Simulation summary

DFT (PBEsol) predicts that the band of the O-H stretch of hydrogen-bonded OH bonded to Si (one mode per cell) at the reacting site after the step O-Ru(C5H5)* + HCOOH → O-Ru(O2CH)* + CpH (earlier: RuCp2 binds at O-H and loses Cp as CpH) on α-cristobalite SiO2(101) with 4.9 single silanols per nm² (1.6 nm² cell) (remark: not checked against measurements; the product may have lower forms) has an infrared intensity (per cell, field normal to the surface) of 220 km/mol.
HSE06 on r²SCAN geometries predicts that an O atom (bonded to 4 Zn; 3.07 Å from the defect) at an O vacancy holding one H (charge -1; as H on metal; the missing O was bonded to 2 Ga and 1 Zn; nearest metals Ga at 1.9 Å, Zn at 2.1 Å, Ga at 2.6 Å, Zn at 3.0 Å and Zn at 3.1 Å) in amorphous Ga-Zn oxide (Ga:Zn = 1:1) (remark: such values missed their lab check; a learned potential made the glass; metals trap two of the electrons) has a quadrupole coupling C_Q of ¹⁷O of -2.51 MHz.
r²SCAN+rVV10 predicts that two layers of pseudomorphic W on Ru(0001) (remark: the added element's arrangement is assumed) has a d-band centre of top-layer W relative to the Fermi level of 0.14 eV.
HISS gives Zn on Hf's site near the interface of amorphous HfO2 on amorphous In3GaZn2O8 (0.9 Å into the amorphous HfO2 from interface 2, at a site bonded to 8 O) (remark: one site in one model; a metastable level in HSE06; includes a wider rearrangement of the stack; involves a charge at which the stack's own anions bond to each other; the same calculation in HSE06 missed its lab check) a transition level above valence band of amorphous In3GaZn2O8 (+1/0) of 1.19 eV and a transition level above valence band of amorphous In3GaZn2O8 (0/-1) of 2.37 eV.
ωB97M-V/C-PCM//B3LYP-D4 gives Mo-O bond breaking by H2O2(aq), without O-O scission, in MoO3 modeled as a MoO2(OH)-OMoO2OH cluster (explicit solvation by 3 further H2O, 1 mol dm⁻³ etchant, mechanism in which the metal first coordinates the new ligand) (remark: this method missed its lab check; includes the metal's uptake of water; the metal may hold too few waters; forms with a further bridge, which can be much lower, were left out) a Gibbs energy of the reactant complex relative to the separated reactants (25 °C) of -20.9 kJ/mol, a Gibbs energy of the first transition state relative to the separated reactants (Mo-O forms, 25 °C) of 8.2 kJ/mol, a Gibbs energy of the first intermediate relative to the separated reactants (with the bond whole and a new group other than water on the metal, 25 °C) of -11.2 kJ/mol, a Gibbs energy of the second intermediate relative to the separated reactants (with the bond whole and a new group other than water on the metal, 25 °C) of -20.4 kJ/mol and a Gibbs energy of the third transition state relative to the separated reactants (H transfer, 25 °C) of 12.3 kJ/mol.
HSE06 hybrid DFT predicts that an interstitial argon atom in 1T-hafnium disulfide [P-3m1, No. 164] (remark: this charge state isn't settled) has a distance from the Ar atom to its nearest neighbour, S (charge +2) of 2.68 Å and a distance from the Ar atom to its nearest neighbour, S (charge 0) of 2.81 Å.
r²SCAN ΔSCF on r²SCAN+rVV10 geometries gives a surface Zr atom (bonded to 6 O, and to O of the adsorbate; 1.3 Å below the adsorbate-free surface's top heavy atom) beside intact adsorbed CO2 on clean monoclinic ZrO2(-111) surface (surface coverage 0.75 nm⁻²) (remark: its lab check passed, but had no case like this; its calibration, in a metal, may not carry over; less sure for a transition metal in a compound) a core-level Zr 3d5/2 binding energy (from the vacuum level of the adsorbate-free surface, calibrated to one measured line) of 186.81 eV.
finite-field PBEsol predicts that those unreacted C-H bonds that were held in place (11 per cell) around the step C-H* + MoO2Cl2 → C-MoO2Cl* + HCl on diamond(111), with one H on each top C atom (0.9 nm² cell) (remark: not checked against measurements; the product may have lower forms; each bond is taken as a local mode) has a summed infrared intensity of their stretches (after the step, field normal to the surface) of 74 km/mol.
LC-ωPBE-D3(BJ)/SMD//B3LYP-D4 with no outer waters gives the cathodic half-reaction [GeF2(OH)4]²⁻ + 2 H⁺ + 2 e⁻ → [GeOF2]²⁻ + 3 H2O in aqueous medium (remark: the same calculation in ωB97M-V/SMD missed its lab check; the method's mean absolute error on like measurements is 0.44 V) a standard reduction potential vs SHE of -0.47 V.
HSE06 ΔSCF on r²SCAN geometries predicts that a Ga atom (with a share of the trapped electrons; neighbours O at 1.89, 1.91 and 2.00 Å; nearest metal Ga at 2.54 Å; 1.4 Å from the defect) at an O vacancy (charge 0; the missing O was bonded to 3 Ga; nearest metals Ga at 1.4 Å, Ga at 1.7 Å, Ga at 2.3 Å, Ga at 3.0 Å and Ga at 3.6 Å) in amorphous Ga2O3 (remark: not checked against measurements; a learned potential made the glass) has a core-level Ga 2p binding-energy shift (relative to its element's mean in the defect-free film) of -0.54 eV.
HSE06 ΔSCF on r²SCAN+rVV10 geometries gives a C atom (bonded to 3 H and N; one of 2 alike) of intact adsorbed HNMe2 on hydroxylated monoclinic HfO2(001), with 7.6 bridging OH per nm² (coverage 0.95 per nm²) (remark: its lab check passed, but had no case like this) a core-level C 1s binding energy (from the vacuum level of the adsorbate-free surface, calibrated to one measured line) of 290.65 eV.
r²SCAN on r²SCAN+rVV10 geometries predicts that the reaction B-O + HCl → B-Cl + H-O of one molecule with one B-O bond in borosilicate glass with four B to 15 Si (modelled as Si30B8O72) (at the bond with the lowest transition state found) (remark: barely checked against measurements; the glass is a bond-switching model; probably about 0.2 eV too low, to judge by coupled cluster on molecules; the attacked bond doesn't fully break) has an activation barrier (from the molecule's lowest state beside the bond) of 0.91 eV.
RPBE//r²SCAN+rVV10 gives the reaction In(CH3)2* → InCH3* + CH3* (decomposition of an adsorbed fragment; the group's CH3 moves to a surface Al atom that is three or more bonds from its site, and its In atom bonds to a surface N atom that is two bonds from its site) at two bonded surface atoms (Al-H and N-In(CH3)2) on (10-10)-oriented AlN surface, otherwise free of adsorbates (computational cell spanning 1.23 nm^2) (remark: not checked against measurements) a reaction energy of -0.19 eV and a reaction energy (to the product, at the best site found) of -0.29 eV.
rev-vdW-DF2 gives HfH(cyclo[CCHCHCHCH])Cp(NH) adsorbed on Hf/N-terminated HfN(100) a shortest bond from adsorbate Hf to surface N of 2.40 Å, a shortest bond from adsorbate Hf to surface Hf of 3.20 Å, a shortest bond from adsorbate C to surface Hf of 2.34 Å, a shortest bond from adsorbate H to surface Hf of 1.93 Å, a shortest bond from adsorbate N to surface Hf of 2.04 Å and a longest Hf-C bond length within the adsorbate of 2.53 Å.
ωB97M-V/SMD//B3LYP-D4 gives F⁻-induced Si–O bond scission in the SiO2 model cluster Si(OSiH3)F2-OSiH3 in water (associative pathway, 6 additional explicit waters, etchant concentration 1 mol/L) (remark: this method missed its lab check) a Gibbs energy barrier at 25 °C (largest rise from the reactants or any minimum reached first) of 44.9 kJ/mol, a log10 of the Eyring rate per bond in s⁻¹ (25 °C, 1 mol/L of etchant) of 4.9 and a log10 of the second-order Eyring rate constant per bond in L mol⁻¹ s⁻¹ (25 °C, dilute limit) of 8.1.
r²SCAN-D4//ωB97X-D3(BJ) gives the gas-phase formation of Y(SiCl3)Cl2 and HCl from YCl3 and SiHCl3 by silylation (remark: not checked against measurements; a species has a lower isomer; an atom bridges the metal and another atom in the product) a reaction enthalpy at 298 K of 151.5 kJ/mol.